FeCo2Rh (I-4m2) (P = 4 GPa) was studied in WC, where its density of electronic states g(E) within roughly 0.2 eV on either side of the Fermi level equals 1.466 states/eV per atom, its average Fermi velocity equals 2.325 10⁵ m/s, its electron spin polarization in an energy window around EF equals -15.77 % and its largest on-site spin moment equals 2.648 Bohr magnetons.